{"compound": "MgPt4NiPd3 intermetallic", "space_group": "Fmm2, orthorhombic", "method": "PBEsol", "ΔE_mix vs. I4/mmm MgPt4Pd4 and I4/mmm MgPt4Ni4 [meV per atom]": 8.070, "ν (Hill average)": 0.330, "longitudinal sound velocity vl (polycrystalline) [km s⁻¹]": 4.576, "aggregate shear-wave velocity VS [km s⁻¹]": 2.305, "θD^el [K]": 316.4}
{"compound": "MgPt4Ni2Pd2 intermetallic", "space_group": "Imm2, orthorhombic", "method": "PBEsol", "ΔE_mix vs. I4/mmm MgPt4Pd4 and I4/mmm MgPt4Ni4 [meV per atom]": 18.46, "ν (Hill average)": 0.324, "longitudinal sound velocity vl (polycrystalline) [km s⁻¹]": 4.626, "aggregate shear-wave velocity VS [km s⁻¹]": 2.359, "θD^el [K]": 326.7}